Simulation summary

[r2SCAN] lithium lutetium oxide (LiLuO₂) (Pbca): calculated density = 7.66 g/cm^3, ΔE vs. competing phases = 29 meV atom⁻¹, atomisation energy per atom = 6.05 eV/atom
[r2SCAN] iron arsenide (Fe₅As₄) (P4mm): largest atomic magnetic moment = 2.53 μ_B, volume magnetization μ0M = 0.00 T, Fermi-level spin polarization magnitude = 0.0 %, energy of the lowest non-ferromagnetic order relative to the ferromagnetic state = -13 meV per magnetic atom
[r²SCANh] Ca3NF3 (Pm-3m): ΔEf = -3.10 eV/atom
[r²SCAN+U] CrWO₃F₃ (R3): shear modulus μ = 52.5 GPa, Young's modulus E = 103 GPa
[r2SCAN] Ta₃Mn₈Al₅ intermetallic (P4/mmm): calculated density = 7.99 g/cm^3, ΔE vs. competing phases = 22 meV atom⁻¹, atomisation energy per atom = 4.47 eV/atom, D(EF) = 0.46 per eV per atom
[the learned potential PET-MAD, at its own relaxed structure and not DFT's] TiTa4ReTe4 (C2/m): volume V after geometry optimisation with a machine-learned force field = 23.13 Å³/atom, formation energy ΔEf with structures relaxed and evaluated by a machine-learned interatomic potential = -0.395 eV/atom, formation energy with respect to competing phases, with relaxations and energies from the same ML interatomic potential = 96 meV atom⁻¹
[HSE06] sodium lithium tungsten oxide (Na₃LiW₂O₈) (R3̄m): calculated minimum direct band gap = 6.80 eV, calculated density = 5.20 g/cm^3, ΔE vs. competing phases = 29 meV atom⁻¹
[r2SCAN] silver copper fluoride (Ag₂CuF₆) (P2₁/c): average volume per atom = 13.5 Å³/atom
[r2SCAN] SiAs (P6₃/mmc): ΔEf = -0.11 eV/atom
[PBE] Zr₂Co₁₁ intermetallic (R3̄m): average volume per atom = 12.7 Å³/atom
[HSE06] Tl2Se (Cmc21): calculated bandgap = 0.35 eV
[r²SCAN+U] sodium thallium iron oxide (NaTlFe₂O₆) (P2₁/m): ΔEf = -1.26 eV/atom